Calculated properties

compound  symmetry  system  theory  remark  result
CH$_2$CH adsorbate on a Mo/Si-terminated (110) slab of tetragonal MoSi$_2$  -  -  rev-vdW-DF2  -  shortest bond from adsorbate C to surface Si 1.89 Å; shortest bond from adsorbate C to surface Mo 2.31 Å; C-H bond length within the adsorbate 1.10 Å; C-C bond length within the adsorbate 1.42 Å
AlCl3 on F/H-terminated GaN(10-10) (one F atop every surface Ga, one H atop every surface N)  -  1.01 intact molecules per nm²  r2SCAN+rVV10  at best metastable, as a reacted form is lower in r2SCAN+rVV10  shortest bond from adsorbate Al to surface F 1.82 Å; shortest hydrogen bond (N-H···Cl, from the surface's H to the acceptor) 2.57 Å; largest change in Al-Cl bond length on adsorption 0.062 Å
Cl substituting for Ru at the metastable form of the coincidence interface of RuAl(110) with O-terminated α-quartz SiO2(0001)  -  one solute atom per 1.26 nm², matched at 10:6 surface cells, rotated by 0°, SiO2 strained by 1.1% and -1%  RPBE  the same calculation in r2SCAN missed its lab check; an idealized interface, with no sites tried inside the SiO2; the partner has distorted; the clean interface may be only metastable; a lower, rearranged form isn't counted; the host has moments that may be an artifact; the interface was relaxed in a higher electronic state; the conductor would break within itself first; the fracture surfaces are metastable; the bare oxygen-rich face may have a lower form  Rice-Wang change in the work of separation per solute atom (negative if embrittling) (solute on the RuAl fracture surface) -0.98 eV
gas-phase dissociation InMeI → InMe + I  -  -  ωB97M-V//ωB97X-D3(BJ)  not checked against measurements  bond dissociation energy at 0 K 1.59 eV
amorphous oxide with a metal composition of In:Ga:Zn = 3:1:2  -  O atom (bonded to 3 In and 1 Zn; 3.05 Å from the defect) at interstitial H (charge -1; as H on metal; nearest metals Zn at 1.7 Å, In at 1.9 Å, Ga at 2.4 Å, Zn at 3.2 Å and In at 3.3 Å)  r²SCAN  such values missed their lab check; a learned potential made the glass; usually not the lowest form at this charge  quadrupole coupling C_Q of ¹⁷O -1.83 MHz; field-gradient asymmetry η 0.30
rutile TiO2  P42/mnm  interstitial H, charge +1, atom: Ti with 6 O at 1.86 to 2.11 Å and 1 H at 2.37 Å, 2.4 Å from the defect  HSE06 ΔSCF on r2SCAN geometries  such values missed their lab check, which had only other elements  core-level Ti 2p binding-energy shift (relative to the perfect crystal) -0.15 eV
gaseous NbI4  -  name: niobium tetraiodide  binary-encounter-Bethe (BEB) theory on Hartree-Fock orbitals with an ωB97M-V threshold  not checked against measurements; its ionization threshold is unsure; Hartree-Fock's electronic state may differ from DFT's  total electron-impact ionization cross section at 50 eV 24.0 Å²; total electron-impact ionization cross section at 70 eV 23.8 Å²; total electron-impact ionization cross section at 100 eV 21.8 Å²; total electron-impact ionization cross section at 200 eV 16.0 Å²; total electron-impact ionization cross section at 500 eV 8.86 Å²; total electron-impact ionization cross section at 1000 eV 5.24 Å²
LiTaO3  R3c  LiNbO3-type structure, in biaxial tension in (10-10), equal strains in the plane, free along its normal  r²SCAN  -  distance between the Li-O neighbours that the load stretches most (at 0% biaxial strain) 2.034 Å; distance between the Li-O neighbours that the load stretches most (at 0.8% biaxial strain) 2.062 Å; distance between the Li-O neighbours that the load stretches most (at 2% biaxial strain) 2.112 Å; distance between the Li-O neighbours that the load stretches most (at 4% biaxial strain) 2.235 Å